- Zr2Ir2AlGa3 in Cm: r2SCAN density of states within about 0.4 eV of the Fermi energy 0.426 states/eV per atom, mixing energy relative to ZrIrGa2 and ZrIrAl2 in the Cmcm structure -2.864 meV per atom
- Sr3Fe2SnO9 in P-3m1: rMS-RPBEl density of states within about 0.4 eV of the Fermi energy 0.114 states/eV per atom, spin polarization near E_F 35.04 %, largest local magnetic moment (spin contribution) 3.349 Bohr magnetons
- TiMo2NbSe8 in Pmm2, tellurium incorporated on the selenium sublattice (next to 1 Mo and 2 Ti), sublattice concentration 1/16: r2SCAN density of states within about 0.4 eV of the Fermi energy 0.569 states/eV per atom
- Sc2TiRh5B2 in P4/mbm: r2SCAN density of states within about 0.4 eV of the Fermi energy 0.269 states/eV per atom